DFT results

Within GAM, Hf$_2$TiPd$_4$P$_4$ [Pm, #6] (-2.25% strain along the [001] axis, no transverse cell relaxation) is found to have a strain-induced change in total energy of 8.589 meV per atom and a uniaxial stress (tension positive) of -7.474 GPa.